## a Ga vacancy near the interface of Si3N4 on the polar faces of Al0.25Ga0.75N, 5.8 Å into the Al0.25Ga0.75N from interface 1, the metal face, (0001), of Al0.25Ga0.75N against Si3N4, at a site bonded to 4 N
TASK results
remark: one site in one model; a metastable level in HSE06; the defect moves or rebonds away from this site; a broken-symmetry spin state; the same calculation in HSE06 missed its lab check
transition level above valence band of Al0.25Ga0.75N (+2/+1): 0.27 eV

## substitutional N on the O site near the interface of SiO₂ on the polar faces of Al₀.₂₅Ga₀.₇₅N, interface 2, Al₀.₂₅Ga₀.₇₅N (0001̄) (N face)/amorphous SiO₂, d = 5.5 Å into the SiO₂, site bonded to 2 Si atoms
TASK results
remark: one site in one model; not converged with the cell's size; the same calculation in HSE06 missed its lab check
transition level above valence band of Al0.25Ga0.75N (+2/+1): 0.85 eV

## Al₂O₃/Al₀.₂₅Ga₀.₇₅N(0001) interface with a nearby nitrogen vacancy, 0.9 Å deep in Al₀.₂₅Ga₀.₇₅N from interface 2, the N-polar (0001̄) face of Al₀.₂₅Ga₀.₇₅N in contact with Al₂O₃, coordinated by 1 Al and 3 Ga
r²SCAN results
remark: one site in one model; a metastable level in HSE06; the same calculation in HSE06 missed its lab check
transition level above valence band of Al0.25Ga0.75N (+2/+1): 0.43 eV

## Ga vacancy near the pseudomorphic Al₀.₂₅Ga₀.₇₅N/GaN(0001) interface, 3.5 Å inside Al₀.₂₅Ga₀.₇₅N, measured from interface 2 with the N-polar (0001̄) face of GaN, bonded to 4 N
HSE06 results
remark: one site in one model; this method missed its lab check
transition level above valence band of Al0.25Ga0.75N (-1/-2): 1.94 eV
transition level below conduction band of Al0.25Ga0.75N (-1/-2): 1.77 eV
transition level above valence band of GaN (-2/-3): 2.11 eV
transition level below conduction band of GaN (-2/-3): 1.10 eV
transition level above valence band of Al0.25Ga0.75N (-2/-3): 2.36 eV
transition level below conduction band of Al0.25Ga0.75N (-2/-3): 1.36 eV